Calculated properties

The band of the symmetric C-H stretch of CH3 bonded to Si (3 modes per cell) at the reacting site after the step O-H* + SiMe3(NMe2) → O-SiMe3* + HNMe2 on α-quartz SiO2(10-10) with a vicinal silanol density of 7.6 nm⁻² (1.3 nm² surface cell) was studied in DFT (PBEsol) (remark: not checked against measurements; the product may have lower forms), where its infrared band strength per cell for out-of-plane polarisation equals 6.5 km/mol.

Within DFT (PBEsol), the band of the bend of CH bonded to two C (the 9th highest in wavenumber of 9 such; one mode per cell) at the reacting site after the step Si-H* + SiPh(OMe)3 → Si-SiPh(OMe)2* + MeOH on Si(100)-(2×1), with one H on each dimer atom (1.2 nm² cell) (remark: not checked against measurements; the product may have lower forms) is found to have an infrared band strength per cell for out-of-plane polarisation of 15 km/mol.

The band of the O-H stretch of hydrogen-bonded OH bonded to Ga and In (one mode per cell) at the reacting site before the step O-H* + MoO2Cl2 → O-MoO2Cl* + HCl on amorphous InGaZnO4 with a surface OH density of 6.9 nm⁻² (1.2 nm² surface cell) was studied in DFT (PBEsol) (remark: not checked against measurements; one small patch, and a learned potential made the glass), where its infrared band strength per cell for out-of-plane polarisation equals 8.9 km/mol.

The band of the scissor of NH2 bonded to Si (one mode per cell) at the reacting site after the step N-H* + SiMe3(NMe2) → N-SiMe3* + HNMe2 on β-Si3N4(10-10) functionalized with NH2 at 4.5/nm² and NH at 4.5/nm² (1.3 nm² surface cell) was studied in DFT (PBEsol) (remark: not checked against measurements; the product may have lower forms), where its infrared band strength per cell for out-of-plane polarisation equals 5.6 km/mol.